Calculated properties

Compound, Symmetry, System, Functional, Remark, Result
SnSi5Ge6, Cm, +2.4% uniaxial deformation along [100], PBE, -, "total energy per atom referenced to zero strain 5.405 meV atom⁻¹; σ (uniaxial, tension positive) 3.144 GPa"
M'-YTaO4, P2/c, +1.5% biaxial strain in the (100) plane, MACE-MPA-0 (machine-learned potential), -, total energy per atom referenced to zero strain 3.808 meV atom⁻¹; ⟨σ_∥⟩ (tension positive) 3.038 GPa
ordered Cd0.2Hg0.8Te, I-4m2, "(100) plane strained biaxially by +1.5%, remaining dimensions unchanged", Stillinger-Weber (force field), -, total energy per atom referenced to zero strain 4.443 meV atom⁻¹; ⟨σ_∥⟩ (tension positive) 1.381 GPa
magnesium orthogermanate, P-3m1, biaxially strained by -0.5% in the (0001) plane, rigid-ion Morse (force field), -, total energy per atom referenced to zero strain 0.357 meV atom⁻¹; ⟨σ_∥⟩ (tension positive) -1.028 GPa
antiperovskite Sc3InN, -, "(001) plane strained biaxially by -4.5%, remaining dimensions unchanged", PET-MAD-S 1.6 (machine-learned potential), -, total energy per atom referenced to zero strain 62.59 meV atom⁻¹; ⟨σ_∥⟩ (tension positive) -14.79 GPa
bismuthinite (bismuth sulfide), -, "(001) plane strained biaxially by +2.4%, remaining dimensions unchanged", PBE+D3(BJ), -, total energy per atom referenced to zero strain 7.395 meV atom⁻¹; ⟨σ_∥⟩ (tension positive) 2.033 GPa
In4Al3P3As4, R3m, biaxially strained by -1% in the (0001) plane, PET-OMat-S (machine-learned potential), -, total energy per atom referenced to zero strain 2.117 meV atom⁻¹; ⟨σ_∥⟩ (tension positive) -1.346 GPa
ordered Ta0.5Nb0.5P, Imm2, biaxially strained by +1.5% in the (001) plane, PBEsol, -, total energy per atom referenced to zero strain 7.840 meV atom⁻¹; ⟨σ_∥⟩ (tension positive) 5.537 GPa
sodium lanthanum titanate, I-42m, "(001) plane strained biaxially by +2.4%, remaining dimensions unchanged", MS2, -, total energy per atom referenced to zero strain 16.16 meV atom⁻¹; ⟨σ_∥⟩ (tension positive) 9.021 GPa
RuCS, Pmn21, "(100) plane strained biaxially by -3.6%, remaining dimensions unchanged", PET-MAD-S 1.6 (machine-learned potential), -, total energy per atom referenced to zero strain 65.24 meV atom⁻¹; ⟨σ_∥⟩ (tension positive) -27.55 GPa
Ba4HfZr3O12, Im-3m, biaxially strained by +1% in the (001) plane, LDA, -, total energy per atom referenced to zero strain 3.185 meV atom⁻¹; ⟨σ_∥⟩ (tension positive) 3.776 GPa
InSbTe3, -, "sheet, +3.2% biaxial strain in its plane", MACE-MPA-0 (machine-learned potential), -, "total energy per atom referenced to zero strain 12.46 meV atom⁻¹; average in-plane stress σ_2D (+ tensile, − compressive) 1.812 N/m"
InGaSeTe, P3m1, sheared by +0.75% between the [0001] and [11-20] axes, PBE+D3(BJ), -, total energy per atom referenced to zero strain 0.053 meV atom⁻¹; σ_shear 0.077 GPa
titanium dioxide, P3221, biaxially strained by +0.8% in the (0001) plane, PET-OMAD-S (machine-learned potential), -, total energy per atom referenced to zero strain 0.475 meV atom⁻¹; ⟨σ_∥⟩ (tension positive) 0.492 GPa
PZT 50/50, I4mm, "+2.4% strain along [001], no Poisson relaxation", PBEsol, -, "total energy per atom referenced to zero strain 2.137 meV atom⁻¹; σ (uniaxial, tension positive) 2.332 GPa"
AuTeI, P21/c, "(010) plane strained biaxially by +3%, remaining dimensions unchanged", revPBE+D3(BJ), doubtful: it includes the strain energy of another functional's geometry, total energy per atom referenced to zero strain 17.13 meV atom⁻¹
LiPdGaF6, P-31c, biaxially strained by -1% in the (0001) plane, PET-OMat-S (machine-learned potential), -, total energy per atom referenced to zero strain 0.779 meV atom⁻¹; ⟨σ_∥⟩ (tension positive) -1.055 GPa
Ga2AlAs3, Imm2, biaxially strained by +0.75% in the (001) plane, GFN1-xTB (tight binding), -, total energy per atom referenced to zero strain 0.644 meV atom⁻¹; ⟨σ_∥⟩ (tension positive) 0.596 GPa
rhombohedral barium titanate, -, -1% uniaxial deformation along [0001], PBE, -, "total energy per atom referenced to zero strain 0.959 meV atom⁻¹; σ (uniaxial, tension positive) -2.027 GPa"
ReO3-type tungsten trioxide, -, "(110) plane strained biaxially by +1.5%, remaining dimensions unchanged", PBE, -, total energy per atom referenced to zero strain 10.38 meV atom⁻¹; ⟨σ_∥⟩ (tension positive) 7.571 GPa
ε-iron monosilicide, P213, biaxially strained by -1% in the (111) plane, MACE-MPA-0 (machine-learned potential), -, total energy per atom referenced to zero strain 2.746 meV atom⁻¹; ⟨σ_∥⟩ (tension positive) -4.165 GPa
CoNiAl2, P4/mmm, biaxially strained by +2.4% in the (100) plane, PET-OMAD-S (machine-learned potential), -, total energy per atom referenced to zero strain 9.849 meV atom⁻¹; ⟨σ_∥⟩ (tension positive) 5.686 GPa
In2Ga2Sb3P, R3m, +4.5% uniaxial deformation along [11-20], PET-OMAD-S (machine-learned potential), -, "total energy per atom referenced to zero strain 10.70 meV atom⁻¹; σ (uniaxial, tension positive) 2.541 GPa"
ordered Hf0.25Zr0.75O2, C222, biaxially strained by +0.75% in the (001) plane, PBE, -, total energy per atom referenced to zero strain 0.853 meV atom⁻¹; ⟨σ_∥⟩ (tension positive) 1.281 GPa
SnSi3C2Ge2, Pm, "(010) plane strained biaxially by +1.6%, remaining dimensions unchanged", SevenNet-0 (machine-learned potential), -, total energy per atom referenced to zero strain 6.112 meV atom⁻¹; ⟨σ_∥⟩ (tension positive) 3.553 GPa
Mg5Zn2O7, I4/mmm, +1.2% uniaxial deformation along [001], SevenNet-l3i5 (machine-learned potential), -, "total energy per atom referenced to zero strain 0.789 meV atom⁻¹; σ (uniaxial, tension positive) 2.111 GPa"
GaAlAsBi, Pmm2, "+2% strain along [001], no Poisson relaxation", PET-OMAD-S (machine-learned potential), -, "total energy per atom referenced to zero strain 2.304 meV atom⁻¹; σ (uniaxial, tension positive) 1.352 GPa"
bismuth telluride, R-3m, biaxially strained by +2% in the (0001) plane, PBE+D3(BJ), -, total energy per atom referenced to zero strain 5.045 meV atom⁻¹; ⟨σ_∥⟩ (tension positive) 1.183 GPa
ScBiAl2O6, R3, "+1.6% strain along [1-100], no Poisson relaxation", PET-MAD-S 1.6+D3(BJ) (machine-learned potential), -, "total energy per atom referenced to zero strain 3.046 meV atom⁻¹; σ (uniaxial, tension positive) 5.754 GPa"
WFe, Cmmm, biaxially strained by -1.2% in the (001) plane, MACE-MPA-0 (machine-learned potential), -, total energy per atom referenced to zero strain 5.715 meV atom⁻¹; ⟨σ_∥⟩ (tension positive) -5.739 GPa
Nb4AlTe8, F-43m, +1.5% biaxial strain in the (111) plane, PET-OMAD-S (machine-learned potential), -, total energy per atom referenced to zero strain 3.352 meV atom⁻¹; ⟨σ_∥⟩ (tension positive) 1.368 GPa
MnFe2Ni9, P-3m1, -1.5% uniaxial deformation along [11-20], PET-OMat-S (machine-learned potential), -, "total energy per atom referenced to zero strain 2.073 meV atom⁻¹; σ (uniaxial, tension positive) -4.093 GPa"